Crystal  System  Theory  Remark  Zn 2p BE shift vs. mean Zn BE of the defect-free film [eV]
InGaZnO₄ (amorphous, low density, 5.53 g/cm³)  Zn atom (with a share of the trapped electrons; neighbours O at 1.84, 2.06 and 2.11 Å; nearest metal In at 2.43 Å; 3.86 Å from the defect) at an O vacancy holding one H (charge -1; as H on metal; the missing O was bonded to 3 In and 1 Ga; nearest metals Ga at 1.9 Å, In at 2.6 Å, In at 2.7 Å, In at 3.1 Å and Ga at 3.2 Å)  HSE06 ΔSCF on r2SCAN geometries  not checked against measurements; a learned potential made the glass; metals trap two of the electrons, and in HSE06 such forms are almost never as stable as charge +1; includes a lasting rearrangement of the glass; without the cell's charged background, about 0.2 eV higher per unit of positive charge  -0.21